Simulation summary

Task: estimate the r2SCAN+rVV10 result for the band of the skeletal bend at C bonded to O and Ru (mixed with the skeletal bend at Ru bonded to six C and O; the highest in wavenumber of 3 such; 2 modes per cell) at the reacting site after the step Ru(chd)(CO)3 → Ru(chd)(CO)2* + CO (chd = 1,3-cyclohexadiene) on hydroxylated (101) face of α-cristobalite SiO$_2$ with 4.9 OH nm⁻² present as single silanols (1.6 nm² per periodic cell) (remark: such values missed their lab check in r2SCAN+rVV10; the product may have lower forms).
Answer: ω$_{harm}$ (lowest mode of the band) 572 cm-1 and harmonic wavenumber of the highest mode in the band 583 cm-1